Computed values

Q: What does r2SCAN meta-GGA give for Ag2 Be1 S4 Ti1 [I4̄2m] (-2% [100] uniaxial strain)?
A: The volume per atom is 20 Å3/atom.

Q: What does MS0 give for In1 La7 [Fm3̄m] (+3% [110] uniaxial strain)?
A: The volume per atom is 34 Å3/atom.

Task: estimate the GAM result for Pt2 Sn1 Sr1 Zn1 [I4̄m2].
Answer: density of states within about 0.2 eV of the Fermi energy 0.426 states/eV per atom

Task: estimate the MACE-MPA-0 (machine-learned potential) result for O1 Pb2 Sn1 Sr1 [P4/mmm].
Answer: min. optical phonon freq. at Γ (imag. as negative) -129.2 cm^-1

Q: What does HSE06 hybrid DFT give for As2 B2 In2 P1 Sb1 [Pm] (remark: doubtful: it relaxed to a cell whose proportions differ from the given one's by over 8%)?
A: The volume per atom is 21 Å3/atom.

Task: estimate the DFT (PBEsol) result for K2Li2SeTe [P4mm] (+1.2% uniaxial strain along [110]) (remark: without LO-TO splitting).
Answer: top zone-centre optical mode 348 cm^-1

Task: estimate the DFT-LDA result for Ga1 Hg1 S1 Te1 [P3̄m1].
Answer: density of states within about 0.2 eV of the Fermi energy 0.218 states/eV per atom

Q: What does HSE06 hybrid DFT give for YNiZn4 [R3m] (remark: without LO-TO splitting)?
A: The top zone-centre optical mode is 266 cm^-1.

Task: estimate the DFT (PBEsol) result for Nb3 W5 [Im3̄m] (using the V₃W₅ cell parameters) (remark: without LO-TO splitting).
Answer: top zone-centre optical mode 319 cm^-1

Task: estimate the DFT (PBEsol) result for MnCo2Ge [Fm-3m] (at 5 GPa).
Answer: volume per atom 11 Å3/atom

Q: What does r2SCAN meta-GGA give for Ga1 In1 S2 [R3m]?
A: The hole effective mass (harmonic mean over directions) is 0.447 m_0, the VRH shear modulus G is 13.22 GPa, the isotropic Young's modulus in the Voigt–Reuss–Hill (VRH) scheme is 33.27 GPa, the C11 is 83.03 GPa and the C12 is 35.13 GPa.

Task: estimate the r2SCAN meta-GGA result for As3 Ga4 In2 Sb3 [P3m1] (remark: without LO-TO splitting).
Answer: top zone-centre optical mode 254 cm^-1

Q: What does r2SCAN+SOC give for Mo2 Nb2 Rh1 Ta1 [I4mm] (8 GPa)?
A: The volume per atom is 16 Å3/atom.

Task: estimate the MGGAC result for As3 In5 P2 [I4̄m2].
Answer: hole effective mass (harmonic mean over directions) 0.187 m_0

Q: What does DFT (PBEsol) give for YSeF (yttrium fluoroselenide) [P6₃mc] (using the BiSeF cell parameters)?
A: The static relative permittivity is 17.

Q: What does r2SCAN meta-GGA give for Ni1 Ru3 [Pmm2]?
A: The volume per atom is 13 Å3/atom.

Task: estimate the PET-MAD-S 1.6 (machine-learned potential) result for Hg1 Se2 Zn1 [Cm].
Answer: volume per atom 26 Å3/atom

Task: estimate the r2SCAN meta-GGA result for TaRu3Co2 [P-6m2].
Answer: formation energy from the elements 0.2 eV/atom

Q: What does PET-OMat-S (machine-learned potential) give for Al4 Ni2 Ta1 Ti1 [Pmm2]?
A: The formation energy from the elements is -0.3 eV/atom.

Q: What does DFT-LDA give for Mg2 O5 Zn3 [R3m]?
A: The volume per atom is 12 Å3/atom.

Task: estimate the HSE06 hybrid DFT result for Mg1 Pb1 Y1 Zn2 [I4̄m2].
Answer: C33 117.5 GPa, C44 36.32 GPa, polycrystalline Poisson's ratio ν (Hill average) 0.257, longitudinal wave velocity of the polycrystalline aggregate 3.941 km/s, polycrystalline transverse sound velocity 2.254 km/s and ΘD (elastic) 266.5 K

Task: estimate the r2SCAN+D3(BJ) result for Br1 H2 La1 [R3̄m] (6 GPa) (remark: without LO-TO splitting).
Answer: top zone-centre optical mode 1202 cm^-1

Q: What does DFT (PBEsol) give for C1 N3 Ta2 V2 [Pm]?
A: The incompressibility is 338 GPa.

Task: estimate the HISS result for Cl1 Cu1 F5 Li1 Sr1 [P1] (remark: doubtful).
Answer: electron effective mass m* 2.81 m_0

Task: estimate the MACE-MPA-0 (machine-learned potential) result for B1 Ni1 Rh2 Sc1 [P4/mmm] (under biaxial strain of +3% in the (110) plane).
Answer: min. optical phonon freq. at Γ (imag. as negative) 55.19 cm^-1

Task: estimate the GAM result for Hf4ZrTiSn2 [I4/mmm].
Answer: density of states within about 0.4 eV of the Fermi energy 1.189 states/eV per atom and alloy formation enthalpy from the I4/mmm parent compounds Zr₅TiSn₂ and Hf₅TiSn₂ 3.642 meV atom⁻¹

Q: What does r2SCAN meta-GGA give for Pb1 Se2 Sr1 [P4/mmm]?
A: The formation energy from the elements is -1.5 eV/atom.

Q: What does DFT (PBEsol) give for Ga5As3Sb2 [I-4m2]?
A: The formation energy from the elements is -0.2 eV/atom.

Q: What does DFT (PBEsol) give for Zn6Se5O [P31m]?
A: The formation energy from the elements is -0.8 eV/atom.

Q: What does r2SCAN meta-GGA give for Ni1 Ru5 [P6̄m2]?
A: The volume per atom is 13 Å3/atom.

Task: estimate the r2SCAN meta-GGA result for Be1 Te4 Zn3 [P4̄m2] (remark: without LO-TO splitting).
Answer: top zone-centre optical mode 455 cm^-1

Q: What does HSE06 hybrid DFT give for As3 Hg1 Mg1 P1 Si2 [P1]?
A: The formation energy from the elements is -0.3 eV/atom.